Computed values

1. RbCdCl3 [Pnma], Cd on Rb's site: r²SCAN+rVV10 with HSE06 band edges spectral width of the emission at T = 300 K (h⁺ capture, initial q = 0) 0.61 eV
2. defect zinc-blende Si3P4, Nb_Si: r²SCAN with HSE06 band edges donor level (+/0) above Ev 0.19 eV, donor level (+/0) below Ec 0.83 eV